Simulation summary

According to ωB97M-V, the gas-phase reaction MoBr4 + H2 → MoHBr3 + HBr has an absolute wavenumber of the transition state's imaginary normal mode of 616 1/cm, a rTS(H-H, breaking) of 1.090 Å, a Mo-Br distance of the breaking bond at the TS of 2.739 Å, a length of the incipient Br-H bond at the first-order saddle point of 1.658 Å and a length of the incipient Mo-H bond at the first-order saddle point of 1.749 Å.

At the r2SCAN+rVV10 level, the reaction Si-O + HF → Si-F + H-O of one molecule with one Si-O bond in amorphous silicon oxycarbide with 9% C and no H (modelled as Si42C10O64) (at one 1.68 Å bond picked for a low product, with the attacked Si bonded to 3 O and 1 C, and the leaving O to 2 Si at an angle of 125° to the bond, at the transition state) (remark: the glass is a bond-switching model) shows a Bader effective charge of the Si being attacked of 3.12 e, a net atomic charge of the leaving O from Bader analysis of -1.57 e, a Bader charge of the fluorine from the molecule of -0.79 e and an atoms-in-molecules (AIM) net charge of the transferred hydrogen of 0.72 e.

According to transition-state theory on ωB97M-V//r2SCAN+rVV10, the reaction [C2H5O]* + HfCl4 → Cl* + [C2H5O]HfCl3 at a full inhibitor layer of ethanol (bound by EtOH + OH* → C2H5O* + H2O; 5.9 per nm²), less one molecule per cell, on amorphous HfO₂ with 6.7 OH/nm² (1.19 nm² periodic slab, gas held at 10 Pa) (remark: not checked against measurements; in the adsorbed product the ligand only bridges to the surface; one patch of a glass that a learned potential made; the separated products may be too high; with estimated vibrations) has an activation energy from the local Arrhenius slope for gaseous product desorption at 250 °C of 1.50 eV and a log10[k_des(product) (s⁻¹)] at 250 °C of 5.5.

At the DFT (r2SCAN) level, P substituting for Ru at the unstable stacking fault for 1/3[1̄21̄0] slip on (101̄0) in hexagonal Ru (P6₃/mmc) shows a Q_Bader(P), site nearest the fault plane of -0.34 e, a shortest interatomic distance from P at the site adjacent to the fault plane (closest site) of 2.498 Å, a Bader charge of P far from the fault of -0.38 e, a shortest interatomic distance to P at a site far from the fault of 2.629 Å and a V_rel (far from the fault) of -1.3 Å³.

At the transition-state theory on HSE06-D3(BJ)//r2SCAN+rVV10 level, the reaction C6H5S* + H* → PhSH at a full inhibitor layer of benzenethiol (bound by PhSH + NH2* → C6H5S* + NH3; 3.4 per nm²) on amorphous Si3N4 with 4.3 NH2 and 4.3 NH per nm² (1.16 nm² cell) (remark: r2SCAN+rVV10 missed its lab check on layers' densities and losses; its edge-sharing tetrahedra may be unusually reactive; one patch of a glass that a learned potential made; the slab has a lower form; with estimated vibrations) shows an activation energy from the local Arrhenius slope for gaseous product desorption at 250 °C of 0.86 eV and a log10[k_des(product) (s⁻¹)] at 250 °C of 8.6.

At the r2SCAN+rVV10 level, Cl-covered Cu(110) at a coverage of 1.4 Cl atoms/nm², starting from the clean surface (cell area 0.72 nm²) (remark: from a provisional projection) shows a mean ICOHP per Cl-Cu bond, added Cl with 2 Cu neighbors of -1.80 eV and a ⟨ICOBI⟩(Cl–Cu), added Cl, CN_Cu = 2 of 0.24.

According to HSE06 on r2SCAN+rVV10 geometries, a 5-layer stack of H-MoTe2 in AbA BcB CaC AbA BcB stacking (sites lettered from the bottom, anions in capitals) (remark: not checked against measurements) has an absolute K-point VBM position (referenced to the vacuum above) of -5.208 eV, a layer 1 contribution to the VBM (layers counted from the bottom) of 0.00 %, a layer 2 contribution to the VBM (layers counted from the bottom) of 0.00 %, a layer 3 contribution to the VBM (layers counted from the bottom) of 0.00 %, a layer 4 contribution to the VBM (layers counted from the bottom) of 1 % and a layer 5 contribution to the VBM (layers counted from the bottom) of 99 %.

At the harmonic transition-state theory on optB88-vdW//rev-vdW-DF2 level, Al(CH₃CH(CH₂)CH₃)(Me-amd)* → Al(Me-amd)* + CH₃CH(CH₂)CH₃* on the Al/Ir-terminated IrAl(110) surface (Me-amd: N,N'-dimethylacetamidinate) (remark: the same calculation in rev-vdW-DF2 missed its lab check on barriers) shows a log₁₀ of the forward rate constant kf (s⁻¹) at 200 °C of 2.9, a log₁₀ of the forward rate constant kf (s⁻¹) at 300 °C of 4.8, a log₁₀ of the forward rate constant kf (s⁻¹) at 400 °C of 6.2 and a log10 of the reverse rate constant in s⁻¹ at 300 °C, per site at unit coverages of 3.6.

According to DD-PBE0, F on O's site in amorphous InGaZnO4 of low density (5.53 g/cm³) (at an O site originally bonded to Zn at 1.82 Å, Ga at 1.90 Å, In at 2.21 Å, In at 2.49 Å) (remark: a learned potential made the glass; not checked against measurements; one site in one model; includes a lasting rearrangement of the glass) has an E_CBM - E(+/-) of 0.06 eV.

According to r2SCAN (VASP), interstitial He at the intrinsic stacking fault on (111) in Al (Fm-3m) has a Bader charge of He at the lowest-energy site in the fault of -0.2 e, a minimum He–Al separation for the most stable site within the fault of 2.010 Å, a Bader charge of He far from the fault of -0.3 e, a shortest nearest-neighbour distance d(He–Al) at a site remote from the fault of 2.201 Å and a V_rel (far from the fault) of 12.7 Å³.

At the r2SCAN+rVV10 with HSE06 band edges level, Ru at the Mo position in 2H-MoS₂ (P6₃/mmc) (remark: less sure for a partly filled d or f shell) shows an E(+/0) - E_VBM of 0.55 eV and an E_CBM - E(+/0) of 0.93 eV.

At the dielectric-dependent r2SCAN hybrid on r2SCAN geometries level, substitutional V on the Si site at the Si-core 30° Shockley partial in the basal plane of hexagonal SiC (P6₃mc) (4H polytype, Burgers vector 1/3⟨1-100⟩, line along ⟨11-20⟩, glide plane (0001), core structure: glide set, with its core atoms paired along the line, one defect per 12.3 Å of line) (remark: the same calculation in r2SCAN missed its lab check in Si) shows a defect–dislocation binding energy for q = 0, positive for attraction of 0.67 eV.